Calculated properties

Task: estimate the result of a mean-field microkinetic model on rev-vdW-DF2 (worse than guessing on published processes) for thermal ALD of Ir on Ir(111) using Ir(hfac)(CO)₂ followed by SiH₄ (doses: 10 Pa for 2 s then 100 Pa for 10 s, with 5 s purges, hfac: hexafluoroacetylacetonate) (remark: this model missed its lab check; the model has no sink for the precursor's carbon, so any that stays limits growth; no growth of Ir, with solid Si favoured; that may be false, as this functional puts deposition too far uphill).
Answer: net GPC (Ir, 100 °C) 0.00 atoms/nm², net GPC (Ir, 200 °C) 0.00 atoms/nm², net GPC (Ir, 300 °C) 0.00 atoms/nm² and net GPC (Ir, 400 °C) 0.00 atoms/nm²